When a lone copper adatom at a close-packed step on Cu(100) whose edge has antimony in every second site is calculated with r2SCAN+rVV10 (remark: this method missed its lab check on barriers; the adatom is metastable, as it's lower once it enters or rearranges the surface; it may sink or react before it hops; the added element's arrangement is assumed), the E_d on the upper terrace (hop mechanism) is 0.612 eV, the hop barrier for an adatom attached at the step's foot, moving along the step is 0.431 eV, the descent saddle-point energy for the hop mechanism, relative to the upper-edge adsorption site is 0.923 eV, the Ehrlich-Schwoebel (ES) barrier, hopping mechanism, as descent saddle minus terrace saddle is 0.626 eV, the interlayer diffusion barrier by the exchange (push-out) mechanism, from the upper step edge is 0.068 eV and the additional step-edge barrier for exchange descent, taken as descent saddle energy minus terrace saddle energy is -0.229 eV.
When the ligand transfer F* + SiCl2(CH3)2 → Cl* + SiFCl(CH3)2, which hands Cl to a top Hf atom (originally bonded to 5 F and 1 O) on a-HfO2 with 6.7 F/nm² (surface unit cell of 1.19 nm²) is calculated with ωB97M-V//r2SCAN+rVV10 (remark: not checked against measurements; one patch of a glass that a learned potential made; the surface is metastable, as it has a lower form), the E_ads before reaction (negative = bound) is -1.06 eV, the reaction energy from the separated reactants to the separated products is -0.23 eV, the reaction energy from the separated reactants to the adsorbed products, before desorption is -0.90 eV and the desorption energy of the product molecule is 0.67 eV.
We ran HSE06 on r2SCAN geometries on an O atom (bonded to 1 Ga and 2 Zn; 3.44 Å from the defect) at an O vacancy holding two H (charge +2; as one H on metal and a hydroxyl; the missing O was bonded to 2 In and 1 Ga; nearest metals Ga at 1.9 Å, In at 2.0 Å, In at 2.3 Å, Ga at 3.3 Å and Zn at 3.6 Å) in InGaZnO4 quenched into the amorphous state at 3 K ps⁻¹ (remark: such values missed their lab check; a learned potential made the glass) and found that its C_Q (e²qQ/h) of ¹⁷O is -3.83 MHz.
We ran RPBE//r2SCAN+rVV10 on initially bare TiN(100), after adsorbing 11.2 F per nm² (0.71 nm² cell) (remark: the slab may be too thin) and found that its E_vac − E_F is 6.96 eV and its Δφ vs. the unmodified surface is 4.32 eV.
We ran HSE06 on interstitial Ni in 3C-SiC [F-43m] (remark: a lower state may be missing; this method missed its lab check on levels) and found that its no-phonon line energy for electron trapping by the defect in charge state +1 is 1.57 eV, its E_rel (e⁻ capture at q = +1) is 0.33 eV, its mean energy of the phonons coupled to electron capture by a center of charge +1 is 94 meV, its lower bound on the electron–phonon coupling strength (Huang–Rhys S) for electron capture at defect charge +1 is 3.5, its classical energy barrier to non-radiative electron capture by the defect in charge state +1 is 1.16 eV and its vertical emission energy for radiative electron capture by the +1 state is 1.24 eV.
We ran DD-RSH-CAM on Si-site Ti (Ti_Si) in tetragonal HfO4Si [I41/amd, No. 141] (remark: less sure for a partly filled d or f shell; this method missed its lab check) and found that its acceptor level (-1/0) above E_v is 6.30 eV and its acceptor level (-1/0) below E_c is 2.56 eV.
When A15 Mo3Si (r2SCAN lattice parameters and atomic positions) is calculated with PBEsol, the average carrier speed at the Fermi level is 6.39 ×10⁵ m/s.
We ran r2SCAN on interstitial H in amorphous In-Ga-O with an In/Ga atomic ratio of 1/1 (structure 7, 180 atoms per cell) (remark: a learned potential made the glass; not checked against measurements; the RPA puts such levels lower in energy) and found that its depth of the (+1/-1) level below the conduction band edge with each charge state at its most stable site and only the hydride counted at -1 is -1.22 eV and its E_C − ε(+1/-1) with each charge state at its lowest-energy site is -0.81 eV.
When an O atom (bonded to 1 Ga and 3 Zn; 3.68 Å from the defect) at interstitial H (charge -1; as a hydroxyl; nearest metals Zn at 2.4 Å, Zn at 2.4 Å, Zn at 2.4 Å, Ga at 2.9 Å and Zn at 2.9 Å) in amorphous GaZnO_x (Ga/Zn = 1/5) is calculated with HSE06 on r2SCAN geometries (remark: such values missed their lab check; a learned potential made the glass; metals trap two of the electrons, and in HSE06 such forms are almost never as stable as charge +1), the C_Q (e²qQ/h) of ¹⁷O is 3.41 MHz.
We ran r2SCAN on CsCl-type NiAl(110) with one adsorbed N atom per cell (93 Å² surface cell) and found that its average Al–N bond length between deposited atoms and the substrate is 2.05 Å and its average Ni–N bond length between deposited atoms and the substrate is 1.86 Å.
When a surface Al atom (bonded to 3 O, and to O of the adsorbate; 0.3 Å above the adsorbate-free surface's top heavy atom) beside intact adsorbed acetylacetone (enol) on clean α-Al2O3(0001) (adsorption density 0.73 nm⁻²) is calculated with PBEsol ΔSCF on r2SCAN+rVV10 geometries (remark: at best metastable, as a reacted form is lower), the Al 2p3/2 chemical shift referenced to the substrate's own Al 2p3/2 line is 0.03 eV.
When polar orthorhombic (Pca21) ZrO2 with Al on 6.25% of the cation sites and compensating vacancies on 1.56% of the O sites, with the dopants filling adjacent cation planes in turn, normal to the polar phase's b axis (stress-free, Zr30Al2O63 cell) is calculated with r2SCAN+rVV10, the one third of the trace of the static dielectric tensor at fixed strain is 26.9, the static k value along the long a-axis at fixed strain is 20.1, the static relative permittivity ε_r along the b axis at constant strain is 27.8 and the static k value along the polar c axis at fixed strain is 32.9.
When MeSH adsorbed on α-cristobalite SiO2(101) with 2.4 OSiMe3 and 2.4 OH per nm² (adsorbed as the whole molecule, 0.61 per square nanometre) is calculated with r2SCAN+rVV10 (remark: distant slab atoms move, so it may depend on the cell's size; one of several forms of this termination), the surface deformation energy is 0.16 eV, the adsorbate deformation energy is 0.00 eV, the interaction energy (E_int) of the distorted fragments, adsorbate and surface is -0.67 eV, the dispersion component of the adsorption energy from the nonlocal correlation functional is -0.29 eV, the change in zero-point energy upon adsorption is 0.05 eV and the highest-frequency harmonic mode of the adsorbate is 3152 cm^-1.
We ran ωB97M-V//ωB97X-D3(BJ) on the gas-phase ion-pair formation e⁻ + Si(allyl)(OMe)3 → Si(allyl)(OMe)2⁺ (rearranged) + OCH3⁻ + e⁻ (remark: not checked against measurements) and found that its thermochemical reaction threshold ΔE(0 K) is 9.57 eV.
When a free-standing (001) film of 8 cation layers cut from polar orthorhombic (Pca21) ZrO2 (polar axis c, 1×2 cell, with 1 × (O²⁻ added on the positive face and O²⁻ taken off on the negative face) per 53 Å² cell) is calculated with r2SCAN+rVV10 (remark: not checked against measurements), the average cation Bader charge in cation layer 1 (counted from the positive polar surface) is 2.59 e, the average cation Bader charge in cation layer 2 (counted from the positive polar surface) is 2.67 e, the average cation Bader charge in cation layer 3 (counted from the positive polar surface) is 2.68 e, the average cation Bader charge in cation layer 4 (counted from the positive polar surface) is 2.68 e, the average cation Bader charge in cation layer 5 (counted from the positive polar surface) is 2.68 e and the average cation Bader charge in cation layer 6 (counted from the positive polar surface) is 2.68 e.
We ran ωB97M-V//ωB97X-D3(BJ) on the WH + H⁺ dissociation channel of the isolated, rearranged WH2⁺ ion (remark: not checked against measurements) and found that its E_diss at 0 K is 8.05 eV.
We ran r2SCAN on r2SCAN+rVV10 geometries on a Si atom (bonded to 2 H and 2 C) of gaseous dimethylsilane (SiH2Me2) (molecule in vacuo) and found that its ground-state partial charge on Si from Bader analysis is 2.70 e and its Si Bader charge (core-hole state, incl. hole charge) is 1.75 e.
When the in-layer Mo interstitial defect in free-standing ML 2H-MoSe2 is calculated with HSE06, the charge state with the lowest formation energy at midgap E_F is 0.00 e, the largest stable q (signed) is 1 e and the most negative stable charge state is -1 e.
When an O atom (bonded to 3 Ga; 3.70 Å from the defect) at interstitial H (charge +1; as a hydroxyl; nearest metals Ga at 2.4 Å, Ga at 2.5 Å, Ga at 2.8 Å, Ga at 3.3 Å and Ga at 3.3 Å) in Ga2O3 with an amorphous structure is calculated with r2SCAN (remark: not checked against measurements; a learned potential made the glass; includes a lasting rearrangement of the glass; without the cell's charged background, about 0.2 eV higher per unit of positive charge; with the core hole its sign may differ), the ΔE_B(O 1s, initial state) with respect to the pristine-film O average is 0.03 eV and the change in the atom's initial-state O 1s binding energy on introducing the defect is 0.03 eV.
We ran LC-ωPBE-D3(BJ)/SMD//B3LYP-D4 on the aqueous cleavage of the P-O bond of PO(OH)2-OSi(OH)3 (a cluster model of phosphosilicate glass) by HF with H3O⁺ (microsolvated by 3 additional H2O, c(preassociated etchant) = 1 mol/L, competing associative path, not the lowest path found) (remark: this method missed its lab check) and found that its Gibbs energy of activation at 25 °C taken as the largest increase from the reactants or any preceding minimum is 102.9 kJ mol⁻¹.
When Ru single atom + V_Se(top) + V_Se(bottom), same column, in free-standing 1H-WSe2 monolayer (adatom at its adsorption site, supercell with 79 sheet atoms) is calculated with r2SCAN+rVV10, the absolute HOMO level on the vacuum scale, atom side is -4.80 eV and the E_LUMO − E_vac (atom side) is -4.00 eV.
We ran r2SCAN on interstitial H near the Si(001)/Si4O5N2 interface (2.4 Å into Si, measured from interface 1, 2 Si bonds (q = +1), 1 Si bonds (q = -1)) (remark: one site in one model; its depth differs with its charge; the same calculation in HSE06 missed its lab check) and found that its +1/-1 trap level above the silicon valence band edge is 0.60 eV.
When gaseous CH3I (name: iodomethane) is calculated with ωB97M-V//ωB97X-D3(BJ), the energy change of the cation on relaxation from the neutral geometry is -0.02 eV.
We ran PBE0-D3(BJ) on the gas-phase reaction Ti(OMe)4 + NH3 → Ti(NH2)(OMe)3 + MeOH and found that its absolute value of the TS imaginary frequency is 861 cm^-1, its N-H distance of the breaking bond at the TS is 1.341 Å, its Ti-O distance of the breaking bond at the TS is 2.135 Å, its d(O-H) of the forming bond in the transition state is 1.146 Å and its d(Ti-N) of the forming bond in the transition state is 2.108 Å.